HSE06 gives the vacancy–Sc complex (Vac_O–Sc_Hf) in monoclinic HfO2 [P2_1/c, #14] (charge +2, spin 1/2, on the O site with 3 Hf at a mean 2.08 Å, about C1 symmetry, nucleus: Hf with 7 O at 2.04 to 2.26 Å, 4.61 Å from the atom with the most spin) a spin density integrated over the atom's Voronoi cell of 0.002 electrons, a p contribution to the site's PAW-sphere spin magnetisation of 0.001 electrons and a d-projected spin magnetization within the atom's PAW sphere of 0.001 electrons. r²SCAN predicts that the Nb interstitial in TaSi2 [P6_222, #180] has a Nb Bader charge of 0.45 e, a μ(Nb) of 0 Bohr magnetons, a trace of the relaxation volume tensor of 23.6 Å^3, a shortest niobium-silicon distance of 2.36 Å and a shortest niobium-tantalum distance of 2.59 Å. RPBE on r2SCAN geometries predicts that an extra Sb atom in amorphous Ta75Si25 (relaxed from the largest voids, mean over sites) (remark: not checked against measurements; a learned potential made the glass) has a solution energy referenced to bulk Sb of 2.04 eV. HSE06 gives the Y–Be complex (Y_Al–Be_Al) in wurtzite AlN (charge 0, spin 1/2, about C1 symmetry, nucleus: N with 1 Be at 1.83 Å, 2 Al at 1.92 to 1.94 Å and 1 Y at 2.19 Å, with the most spin) a ¹⁴N isotropic hyperfine coupling constant of 34.2 MHz, a dipolar hyperfine coupling T of ¹⁴N (A∥ = A_iso + 2T) of 32.6 MHz, a ¹⁴N quadrupole coupling constant e²qQ/h of 4.69 MHz, a η_Q of 0.08, a spin density integrated over the atom's Voronoi cell of 0.686 electrons and an atomic s spin population ρ_s (PAW sphere) of 0.021 electrons.